## AgAlGeSe4 (I-4)
r2SCAN and r2SCAN+rVV10 results
ω<sub>LO</sub>,max: 383 cm-1

## AgCu<sub>2</sub>VSe<sub>4</sub> (No. 111)
r2SCAN results
ω<sub>LO</sub>,max: 344 cm-1

## BiGaO<sub>3</sub> (No. 26)
r2SCAN results
ω<sub>LO</sub>,max: 718 cm-1

## PtSeS (P3m1)
r2SCAN and r2SCAN+rVV10 results
ω<sub>LO</sub>,max: 317 cm-1

## Ca<sub>5</sub>Sn<sub>2</sub>As<sub>6</sub> (No. 55)
r2SCAN and r2SCAN+rVV10 results
ω<sub>LO</sub>,max: 258 cm-1

## La<sub>3</sub>NiGaS<sub>7</sub> (No. 173)
r2SCAN and HSE06 results
ω<sub>LO</sub>,max: 391 cm-1

## Tl<sub>3</sub>AsSe<sub>3</sub> (No. 160)
r2SCAN and r2SCAN+rVV10 results
ω<sub>LO</sub>,max: 246 cm-1

## Ag<sub>2</sub>S<sub>3</sub> (No. 43)
r2SCAN and r2SCAN+rVV10 results
remark: has imaginary modes
ω<sub>LO</sub>,max: 446 cm-1

## Bi<sub>2</sub>Ti<sub>2</sub>O<sub>7</sub> (No. 12)
r2SCAN results
ω<sub>LO</sub>,max: 871 cm-1

## Tl<sub>6</sub>Si<sub>2</sub>O<sub>7</sub> (No. 147)
r2SCAN results
ω<sub>LO</sub>,max: 1043 cm-1

## Ba<sub>2</sub>LaNbO<sub>6</sub> (No. 12)
r2SCAN results
ω<sub>LO</sub>,max: 664 cm-1

## Ag<sub>2</sub>InGaTe<sub>4</sub> (No. 82)
r2SCAN and r2SCAN+rVV10 results
ω<sub>LO</sub>,max: 208 cm-1

## BaAg(CO<sub>3</sub>)<sub>2</sub> (No. 15)
r2SCAN and HSE06 results
ω<sub>LO</sub>,max: 1549 cm-1

## TeOF<sub>2</sub> (No. 4)
r2SCAN and r2SCAN+rVV10 results
ω<sub>LO</sub>,max: 819 cm-1

## LaHBr<sub>2</sub> (No. 194)
r2SCAN and r2SCAN+rVV10 results
ω<sub>LO</sub>,max: 1124 cm-1

## Fe<sub>3</sub>Al<sub>2</sub>Si<sub>3</sub> (No. 2)
r2SCAN results
ω<sub>LO</sub>,max: 522 cm-1

## HfGeS4 (Cmc21)
r2SCAN and r2SCAN+rVV10 results
ω<sub>LO</sub>,max: 521 cm-1

## CsNiPdF<sub>5</sub> (No. 74)
r2SCAN+U and HSE06 results
ω<sub>LO</sub>,max: 585 cm-1

## RbVO(PO<sub>4</sub>) (No. 19)
r2SCAN+U and HSE06 results
ω<sub>LO</sub>,max: 1172 cm-1

## ZrSe2 (R-3m)
r2SCAN and r2SCAN+rVV10 results
ω<sub>LO</sub>,max: 263 cm-1

## MgRh<sub>2</sub>SnO<sub>6</sub> (No. 146)
r2SCAN results
ω<sub>LO</sub>,max: 658 cm-1

## LaAuO (No. 129)
r2SCAN results
ω<sub>LO</sub>,max: 532 cm-1

## BiIn<sub>2</sub>S<sub>4</sub> (No. 126)
r2SCAN and r2SCAN+rVV10 results
ω<sub>LO</sub>,max: 345 cm-1

## K<sub>2</sub>Co(HPO<sub>3</sub>)<sub>2</sub>·2H<sub>2</sub>O (No. 12)
r2SCAN+U and HSE06 results
ω<sub>LO</sub>,max: 3534 cm-1